Computed values

Crystal; Symmetry; Case; Method; Lowest zone-centre optic mode frequency (negative when imaginary) [1/cm]
Pd2Si; P-62m; at 7.5 GPa; PBEsol; 59.86
ordered Cd0.5Hg0.5Se; P3m1, trigonal; -; PBEsol; 24.60
ZrCoSi2; Pmn21; -; PET-OMat-S (machine-learned potential); 123.8
AlBNSb; P-6m2, hexagonal; -; PBE+D3(BJ); -265.5